Calculated properties

According to LAK on r2SCAN geometries, a Ga atom (bonded to 4 O; 2.50 Å from the defect) at interstitial H (charge -1; as a hydroxyl; nearest metals Ga at 2.5 Å, In at 2.7 Å, In at 2.9 Å, In at 2.9 Å and Zn at 3.0 Å) in amorphous form of InGaZnO4 (remark: such values missed their lab check; a learned potential made the glass; it may ionize in a larger cell; metals trap two of the electrons, and in HSE06 such forms are almost never as stable as charge +1; includes a lasting rearrangement of the glass) has a ⁷¹Ga C_Q of -23.2 MHz.